Compound  Symmetry  Case  Theory  Remark  Result
ZnPdF<sub>6</sub>  R-3  positive charge carriers (holes)  HSE06 + spin-orbit coupling  -  Seebeck coefficient S at T = 600 K and doping concentration 1e+18 cm⁻³ 818 uV/K; Seebeck coefficient S at T = 600 K and doping concentration 1e+19 cm⁻³ 620 uV/K; Seebeck coefficient S at T = 600 K and doping concentration 1e+20 cm⁻³ 422 uV/K; Seebeck coefficient S at T = 600 K and doping concentration 1e+21 cm⁻³ 225 uV/K
Sn2P2S6  Pc  electrons  r2SCAN + spin-orbit coupling  -  Seebeck coefficient S at T = 600 K and doping concentration 1e+18 cm⁻³ -619 uV/K; Seebeck coefficient S at T = 600 K and doping concentration 1e+19 cm⁻³ -421 uV/K; Seebeck coefficient S at T = 600 K and doping concentration 1e+20 cm⁻³ -226 uV/K; Seebeck coefficient S at T = 600 K and doping concentration 1e+21 cm⁻³ -66 uV/K
brannerite cadmium metavanadate  -  positive charge carriers (holes)  HSE06 + spin-orbit coupling  -  Seebeck coefficient S at T = 600 K and doping concentration 1e+18 cm⁻³ 709 uV/K; Seebeck coefficient S at T = 600 K and doping concentration 1e+19 cm⁻³ 511 uV/K; Seebeck coefficient S at T = 600 K and doping concentration 1e+20 cm⁻³ 316 uV/K; Seebeck coefficient S at T = 600 K and doping concentration 1e+21 cm⁻³ 145 uV/K
cubic cesium tin trichloride  -  conduction-band electrons  r2SCAN + spin-orbit coupling  The undoped crystal's own electrons and holes change the coefficient by 10 μV/K or more up to 10¹⁸ per cm³ at 900 K, and the second set's often at heavier doping and lower temperature too. Those values hang on the gap, and on giving electrons and holes the same relaxation time. r2SCAN usually makes a gap too narrow. HSE06 gives these bands a gap of 0.81 eV  Seebeck coefficient S at T = 600 K and doping concentration 1e+18 cm⁻³ -386 uV/K; Seebeck coefficient S at T = 600 K and doping concentration 1e+19 cm⁻³ -214 uV/K; Seebeck coefficient S at T = 600 K and doping concentration 1e+20 cm⁻³ -107 uV/K